amorphous InGaZnO_x (In/Ga/Zn molar ratio 1/4/1), O atom (bonded to 3 Ga; 1.60 Å from the defect) at interstitial H (charge +1; as a hydroxyl; nearest metals Ga at 2.3 Å, Ga at 2.4 Å, Ga at 2.7 Å, Ga at 3.0 Å and Ga at 3.0 Å) / DFT-r2SCAN (remark: not checked against measurements; a learned potential made the glass; without the cell's charged background, about 0.2 eV higher per unit of positive charge; with the core hole its sign may differ) / initial-state contribution to the O 1s binding energy shift from the average over O atoms in the defect-free film: 0.41 eV / ΔEB(O 1s, initial state) with respect to the same site in the defect-free cell: 0.33 eV
amorphous InGaZnO_x (In/Ga/Zn molar ratio 2/1/3), O atom (neighbours Zn at 1.94 Å (which has 4 O), Zn at 2.00 Å (4 O), In at 2.14 Å (5 O), Zn at 2.18 Å (4 O); 2.32 Å from the defect) at an O vacancy holding two H (charge 0; as two H on metals; the missing O was bonded to 3 In and 1 Zn; nearest metals In at 2.0 Å, Zn at 2.3 Å, In at 2.5 Å, In at 2.5 Å and Zn at 2.6 Å) / DFT-r2SCAN (remark: not checked against measurements; a learned potential made the glass; with the core hole its sign may differ) / initial-state contribution to the O 1s binding energy shift from the average over O atoms in the defect-free film: -0.24 eV / ΔEB(O 1s, initial state) with respect to the same site in the defect-free cell: 0.51 eV
amorphous InGaO_x (In/Ga = 1/2), O atom (bonded to 3 In; 3.54 Å from the defect) at an O vacancy (charge +2; the missing O was bonded to 1 In and 2 Ga; nearest metals Ga at 1.8 Å, In at 2.1 Å, Ga at 2.6 Å, Ga at 3.2 Å and In at 3.3 Å) / DFT-r2SCAN (remark: not checked against measurements; a learned potential made the glass; includes a lasting rearrangement of the glass; without the cell's charged background, about 0.2 eV higher per unit of positive charge; with the core hole its sign may differ) / initial-state contribution to the O 1s binding energy shift from the average over O atoms in the defect-free film: -0.45 eV / ΔEB(O 1s, initial state) with respect to the same site in the defect-free cell: 0.07 eV
amorphous InGaZnO_x (In/Ga/Zn molar ratio 3/1/1), O atom (bonded to 1 In and 2 Ga; 2.80 Å from the defect) at an O vacancy with one H 3.4 Å away (charge -1; as H on metal; the missing O was bonded to 2 In, 1 Ga and 1 Zn; the metals nearest to the vacant site are In at 1.9 Å, In at 1.9 Å, In at 2.5 Å, Zn at 2.5 Å and Ga at 3.3 Å) / DFT-r2SCAN (remark: not checked against measurements; a learned potential made the glass; metals trap two of the electrons, and in HSE06 such forms are almost never as stable as charge +1; without the cell's charged background, about 0.2 eV higher per unit of positive charge; with the core hole its sign may differ) / initial-state contribution to the O 1s binding energy shift from the average over O atoms in the defect-free film: 0.00 eV / ΔEB(O 1s, initial state) with respect to the same site in the defect-free cell: -0.03 eV
amorphous InGaZnO_x (In/Ga/Zn molar ratio 1/2/1), O atom (bonded to 1 Ga and 2 Zn; 2.93 Å from the defect) at an O vacancy holding two H (charge +2; as one H on metal and a hydroxyl; the missing O was bonded to 1 In, 1 Ga and 1 Zn; nearest metals Zn at 1.9 Å, Ga at 2.1 Å, In at 2.9 Å, Ga at 3.3 Å and Ga at 3.3 Å) / DFT-r2SCAN (remark: not checked against measurements; a learned potential made the glass; without the cell's charged background, about 0.2 eV higher per unit of positive charge; with the core hole its sign may differ) / initial-state contribution to the O 1s binding energy shift from the average over O atoms in the defect-free film: 0.05 eV / ΔEB(O 1s, initial state) with respect to the same site in the defect-free cell: 0.41 eV
amorphous InGaZnO4 of low density (5.53 g/cm³), O atom (bonded to 3 In and 1 Ga; to 4 In without the defect; 3.84 Å from the defect) at an O vacancy with one H 2.5 Å away (charge -1; as H on metal; the missing O was bonded to 4 In; the metals nearest to the vacant site are In at 1.9 Å, In at 2.0 Å, In at 2.5 Å, In at 2.7 Å and Ga at 3.6 Å) / DFT-r2SCAN (remark: not checked against measurements; a learned potential made the glass; metals trap two of the electrons, and in HSE06 such forms are almost never as stable as charge +1; includes a lasting rearrangement of the glass; without the cell's charged background, about 0.2 eV higher per unit of positive charge; with the core hole its sign may differ) / initial-state contribution to the O 1s binding energy shift from the average over O atoms in the defect-free film: -0.31 eV / ΔEB(O 1s, initial state) with respect to the same site in the defect-free cell: -0.27 eV
amorphous InGaZnO_x (In/Ga/Zn molar ratio 4/1/1), O atom (bonded to 2 In and 1 Zn; 3.73 Å from the defect) at an O vacancy holding two H (charge +2; as one H on metal and a hydroxyl; the missing O was bonded to 4 In; nearest metals In at 2.1 Å, In at 2.3 Å, In at 2.5 Å, In at 2.6 Å and Ga at 3.3 Å) / DFT-r2SCAN (remark: not checked against measurements; a learned potential made the glass; without the cell's charged background, about 0.2 eV higher per unit of positive charge; with the core hole its sign may differ) / initial-state contribution to the O 1s binding energy shift from the average over O atoms in the defect-free film: 0.23 eV / ΔEB(O 1s, initial state) with respect to the same site in the defect-free cell: 0.11 eV
amorphous GaZnO_x (Ga/Zn = 1/5), O atom (bonded to 4 Zn; 3.01 Å from the defect) at an O vacancy holding one H (charge +1; as H on metal; the missing O was bonded to 5 Zn; nearest metals Zn at 2.1 Å, Zn at 2.1 Å, Zn at 2.4 Å, Zn at 2.4 Å and Zn at 2.8 Å) / DFT-r2SCAN (remark: not checked against measurements; a learned potential made the glass; without the cell's charged background, about 0.2 eV higher per unit of positive charge; with the core hole its sign may differ) / initial-state contribution to the O 1s binding energy shift from the average over O atoms in the defect-free film: -0.12 eV / ΔEB(O 1s, initial state) with respect to the same site in the defect-free cell: -0.02 eV